Computed values

* gas-phase reaction CH3C(O)OH + cyclo[OSiH2OSiH2] → CH3C(O)OSiH2OSiH2OH, second reactant: a molecular model of a siloxane ring of two Si; surface modeled: silica: transition-state theory with Eckart tunneling on PBE0-D3(BJ)//ωB97X-D3(BJ) (remark: not checked against measurements; overstated, as the saddle lies below the reactants) common logarithm of the high-pressure limiting rate coefficient in cm³ molecule⁻¹ s⁻¹ at 100 °C -10.1, common logarithm of the high-pressure limiting rate coefficient in cm³ molecule⁻¹ s⁻¹ at 200 °C -11.0, common logarithm of the high-pressure limiting rate coefficient in cm³ molecule⁻¹ s⁻¹ at 300 °C -11.6, common logarithm of the high-pressure limiting rate coefficient in cm³ molecule⁻¹ s⁻¹ at 400 °C -12.0
* gas-phase formation of IrH(CO)3 and BH2CH2CHCH2 from Ir(CH2CHCH2)(CO)3 and BH3 via ligand exchange: transition-state theory with Eckart tunneling on ωB97M-V//ωB97X-D3(BJ) (remark: not checked against measurements; a lower saddle may exist) common logarithm of the high-pressure limiting rate coefficient in cm³ molecule⁻¹ s⁻¹ at 100 °C -17.8, common logarithm of the high-pressure limiting rate coefficient in cm³ molecule⁻¹ s⁻¹ at 200 °C -16.6, common logarithm of the high-pressure limiting rate coefficient in cm³ molecule⁻¹ s⁻¹ at 300 °C -15.7, common logarithm of the high-pressure limiting rate coefficient in cm³ molecule⁻¹ s⁻¹ at 400 °C -15.1
* gas-phase abstraction reaction of TaBr5 with CH3 to give TaBr4 and CH3Br: transition-state theory with Eckart tunneling on PBE0-D3(BJ)//ωB97X-D3(BJ) (remark: not checked against measurements; strong spin-orbit coupling is left out) common logarithm of the high-pressure limiting rate coefficient in cm³ molecule⁻¹ s⁻¹ at 100 °C -14.4, common logarithm of the high-pressure limiting rate coefficient in cm³ molecule⁻¹ s⁻¹ at 200 °C -14.0, common logarithm of the high-pressure limiting rate coefficient in cm³ molecule⁻¹ s⁻¹ at 300 °C -13.8, common logarithm of the high-pressure limiting rate coefficient in cm³ molecule⁻¹ s⁻¹ at 400 °C -13.5
* H + Zn(C2H5)2 → H2 + Zn(CH3CH)(C2H5) (abstraction, gas phase): transition-state theory with Eckart tunneling on PBE0-D3(BJ)//ωB97X-D3(BJ) common logarithm of the high-pressure limiting rate coefficient in cm³ molecule⁻¹ s⁻¹ at 100 °C -11.7, common logarithm of the high-pressure limiting rate coefficient in cm³ molecule⁻¹ s⁻¹ at 200 °C -11.5, common logarithm of the high-pressure limiting rate coefficient in cm³ molecule⁻¹ s⁻¹ at 300 °C -11.3, common logarithm of the high-pressure limiting rate coefficient in cm³ molecule⁻¹ s⁻¹ at 400 °C -11.1
* gas-phase reaction CoCp(CO)2 + SiH(NH2)3 → CoH(CO)2 + Si(NH2)3(cyclo[CHCHCHCHCH]), second reactant: a molecular model of a hydride on nitride; surface modeled: silicon nitride: transition-state theory with Eckart tunneling on r2SCAN-D4//ωB97X-D3(BJ) (remark: not checked against measurements; another of the model's groups binds in the highest saddle, which may lie too low; needs a change of spin, so may be far slower) log10(k_∞/cm³ molecule⁻¹ s⁻¹) at 100 °C on the triplet surface -39.7, log10(k_∞/cm³ molecule⁻¹ s⁻¹) at 200 °C on the triplet surface -33.1, log10(k_∞/cm³ molecule⁻¹ s⁻¹) at 300 °C on the triplet surface -29.7, log10(k_∞/cm³ molecule⁻¹ s⁻¹) at 400 °C on the triplet surface -27.5
* gas-phase reaction of CuCl with H2O giving the oxidative-addition product CuH(OH)Cl: transition-state theory with Eckart tunneling on PBE0-D3(BJ)//ωB97X-D3(BJ) (remark: the same calculation in ωB97M-V missed its lab check on rates; needs a change of spin, so may be far slower; may be far slower at low pressure; a path in another spin may be far faster) log10(k_∞/cm³ molecule⁻¹ s⁻¹) at 100 °C on the triplet surface -48.3, log10(k_∞/cm³ molecule⁻¹ s⁻¹) at 200 °C on the triplet surface -40.6, log10(k_∞/cm³ molecule⁻¹ s⁻¹) at 300 °C on the triplet surface -35.4, log10(k_∞/cm³ molecule⁻¹ s⁻¹) at 400 °C on the triplet surface -31.8
* the gas-phase insertion SiH4 + GeH2 → GeH3SiH3: transition-state theory with Eckart tunneling on ωB97M-V//ωB97X-D3(BJ) (remark: this method missed its lab check on rates; overstated, as the saddle lies below the reactants; may be far slower at low pressure) common logarithm of the high-pressure limiting rate coefficient in cm³ molecule⁻¹ s⁻¹ at 100 °C -11.5, common logarithm of the high-pressure limiting rate coefficient in cm³ molecule⁻¹ s⁻¹ at 200 °C -11.6, common logarithm of the high-pressure limiting rate coefficient in cm³ molecule⁻¹ s⁻¹ at 300 °C -11.7, common logarithm of the high-pressure limiting rate coefficient in cm³ molecule⁻¹ s⁻¹ at 400 °C -11.6
* gas-phase formation of MoHBr3 and SiH3SiH2Br from MoBr4 and Si2H6 via ligand exchange: transition-state theory with Eckart tunneling on PBE0-D3(BJ)//ωB97X-D3(BJ) (remark: not checked against measurements) common logarithm of the high-pressure limiting rate coefficient in cm³ molecule⁻¹ s⁻¹ at 100 °C -25.5, common logarithm of the high-pressure limiting rate coefficient in cm³ molecule⁻¹ s⁻¹ at 200 °C -23.0, common logarithm of the high-pressure limiting rate coefficient in cm³ molecule⁻¹ s⁻¹ at 300 °C -21.3, common logarithm of the high-pressure limiting rate coefficient in cm³ molecule⁻¹ s⁻¹ at 400 °C -20.2